Formula & Symmetry & Case & Functional & Remark & Result \\
\hline
Sr2MnSi2O7 & P-421m & - & EV93 & - & maximum local spin moment 4.444 Bohr magnetons \\
Rb2SnSb2 & C2/c & S substituting for Sb, 1 in 12 & r2SCAN & - & net spin magnetic moment per cell 1 Bohr magnetons; maximum local spin moment 0.148 Bohr magnetons \\
NiRb$_3$O$_2$ & P4$_2$/mnm & - & r2SCAN & - & lattice parameter a 6.292 Å; c 7.271 Å; D$_{calc}$ 4.004 g/cm³; nearest-neighbor distance averaged over all atoms 2.297 Å; shortest nearest-neighbor distance 1.755 Å \\
InAgSr (10-10) & P-62m & film 20.2 angstroms in thickness & vdW-DF-cx & doubtful: it includes the strain energy of another functional's geometry & γ$_{surf}$ 0.96 J m⁻² \\
Y6Bi3TeSe2 & C2/m & (010) surface, 19.2 Å film & r2SCAN+SOC & - & density of electronic states g(E) within roughly 0.2 eV on either side of the Fermi level 0.475 states/eV per atom \\
CrTi3C3N & Cm & neutral C vacancy (site 1 of 3), 32-atom cell & r2SCAN & - & density of electronic states g(E) within roughly 0.4 eV on either side of the Fermi level 0.252 states/eV per atom; spin polarisation near the Fermi level -0.64 %; net spin magnetic moment per cell 0.124 Bohr magnetons; maximum local spin moment 2.303 Bohr magnetons \\
YSO & Cmce & - & PBEsol & - & shear sound speed (polycrystalline) 3.419 km/s; Debye temperature (elastic) 449.5 K \\
AlTiSiN & P63mc & (10-10) surface, 12.3 Å film & SOGGA & doubtful: it includes the strain energy of another functional's geometry & γ$_{surf}$ 1.71 J m⁻² \\